Simulation summary

Calculations on LuGaO3 (P63cm) with r²SCAN yield an energy separation to the next conduction band at the CBM of 1.30 eV, a smallest separation ΔE_min to the next band for near-edge hole states of 0.00 eV, a minimum eigenvalue of the hole effective-mass tensor of 3.96 m_e, a maximum eigenvalue of the hole effective-mass tensor of 7.51 m_e, an energy separation between the VBM and the opposite-spin valence band edge of 0.00 eV and a splitting between the top two valence bands at the VBM of 0.04 eV.
Calculations on AlZn3Sc4 (R-3m) with r²SCAN yield a formation energy from the elements of -0.43 eV/atom.
Calculations on the (105) surface of LiGeSbTe3 (Imm2) with r²SCAN yield a γ_surf of 0.20 J m-2.
With Boltzmann equation in r2SCAN, we obtain for SmNaTe2 (R-3m) (temperature: 300) an orientationally averaged κ_lat at room temperature from r2SCAN of 1.89 W/(m·K), a minimum principal component of κ_ph(300 K) from the BTE at the r²SCAN level of 0.97 W/(m·K), a ratio of maximum to minimum directional lattice thermal conductivity at room temperature from the Boltzmann transport equation with the r2SCAN functional of 2.41, an average frequency-normalised phonon linewidth at room temperature (Boltzmann transport, r2SCAN) of 3.00 % and a coherence fraction κ_C/(κ_P + κ_C) at room temperature from r2SCAN BTE calculations of 4.00 %.
Calculations on wurtzite BiGa with HSE06+D3 yield a mass density of 7.61 g/cm^3 and a formation energy with respect to competing phases of 47 meV/atom.
Calculations on Cu3Y (Cmcm) with r²SCAN yield a mass density of 7.27 g/cm^3, a formation energy with respect to competing phases of 24 meV/atom, a crystal binding energy relative to isolated atoms of 4.15 eV/atom and a density of states at the Fermi level of 0.45 per eV per atom.
Calculations on MgInCrS4 (Imma) with r²SCAN yield a mass density of 3.67 g/cm^3, a formation energy with respect to competing phases of 24 meV/atom and a crystal binding energy relative to isolated atoms of 3.90 eV/atom.
With r2SCAN+rVV10, we obtain for GeSiS3 (C2/m) a net magnetization of 0.00 μ_B/atom.
With strained cells' stresses (r2SCAN+rVV10), we obtain for InZn2NaTe4 (I-42m) a P-wave modulus M as provided to AMSET of 53 GPa.
Experiment gives SnCdP2 (I-42d) a thermal conductivity of 14 W/(m K) (chalcopyrite, 300 K). With Boltzmann equation in r2SCAN, we obtain for chalcopyrite SnCdP2 (I-42d) a coherence fraction κ_C/(κ_P + κ_C) at room temperature from r2SCAN BTE calculations of 0.60 %, a ratio of maximum to minimum directional lattice thermal conductivity at room temperature from the Boltzmann transport equation with the r2SCAN functional of 1.04, a minimum principal component of κ_ph(300 K) from the BTE at the r²SCAN level of 16.93 W/(m·K), an average frequency-normalised phonon linewidth at room temperature (Boltzmann transport, r2SCAN) of 0.48 % and a lattice thermal conductivity (κ_xx + κ_yy + κ_zz)/3 at room temperature (r2SCAN, BTE) of 17.17 W/(m·K).
In experiments on La4Ni3O10 (Fmmm), the density is 7.16 g/cm³ (powder, 298 K, from literature cell parameters, X-ray density). Calculations on La4Ni3O10 (Cmce) with r²SCAN yield a mass density of 7.15 g/cm^3, a formation energy with respect to competing phases of -2 meV/atom, a crystal binding energy relative to isolated atoms of 6.11 eV/atom and a density of states at the Fermi level of 0.11 per eV per atom.
Calculations on Cu3PSe3S (Cm) with r²SCAN yield a bulk elastic modulus of 76 GPa.
With HSE06, we obtain for Ga2AgNaO4 (Pc) a theoretical direct band gap of 2.96 eV, a mass density of 5.13 g/cm^3 and a formation energy with respect to competing phases of 19 meV/atom.
With LDA, we obtain for the (01-12) surface of Ga3Co2 (P-3m1) (non-spin-polarized) a γ_surf of 1.84 J m-2.
With HSE06, on the structure from r2SCAN+U, we obtain for Sc2Cu2O5 (Pna21) an ε_∞ of 4.36.
Calculations on RbAgHfTe3 (P21/m) with derived from AMSET without the carriers' screening of phonons (r2SCAN's bands fitted to HSE06's, with spin-orbit coupling), and from the phonons' Boltzmann equation (r2SCAN+rVV10) yield a maximum p-type thermoelectric figure of merit at 600 K (κ_L scaled from 300 K) of 0.47.
With r2SCAN+rVV10, we obtain for the (10-11) surface of Zn2SrP2 (P-3m1) a γ_surf of 0.63 J m-2.
With r²SCAN, we obtain for Ni2LaB2 (C2/c) a modulus of rigidity (G) of 52 GPa and a Young's modulus E of 141 GPa.
Calculations on Ce2SrBaO6 (Pmc21) with r²SCAN yield a modulus of rigidity (G) of 53 GPa and a Young's modulus E of 138 GPa.
With phonons alone in r2SCAN, at 300 K, we obtain for Ho4H9 (I4/mmm) an electron mean free path λ at room temperature (r2SCAN) of 6.3 nm.
With r2SCAN, with independent particles, we obtain for Cu2HfIn (Fm-3m) a film extinction coefficient at 365 nm of 1.96 and a refractive index n of the film at 365 nm of 3.32.
Calculations on TlHf2C MAX phase with r²SCAN yield a product of bulk resistivity and electron mean free path of 21.0 10⁻¹⁶ Ω m², a ρ_0λ along the optimal transport axis of 15.4 10⁻¹⁶ Ω m², a worst-axis ρλ product of 81.6 10⁻¹⁶ Ω m² and a transport spin polarisation P_t (negative for minority spin) of 0.00 %.
With r2SCAN+rVV10, we obtain for the (001) surface of Sr2Sb (I4/mmm) a WF of 1.91 eV.
With r2SCAN+rVV10, we obtain for GaCuTeS (Cc) a net magnetization of 0.00 μ_B/atom.